DFT results

formula, symmetry, functional, volume [Å³/atom]
InPd, #62, PET-OMat-S (machine-learned potential), 18.8